DFT results

[rev-vdW-DF2] the reaction TiCpCl3* → TiCpCl2* + Cl* on Al-terminated Al3Ti(110) precovered with 7.1 CH3 per nm², 1.4 nm² cell (remark: the layer has a lower arrangement that the search missed; the saddle has no imaginary mode on a rigid slab; the program warned about an electronic state; the search may have missed a lower arrangement of the layer; the layer is metastable): Ti-Cl distance in the transition state (breaking bond) = 3.55 Å, zero-point correction to the forward barrier = -0.03 eV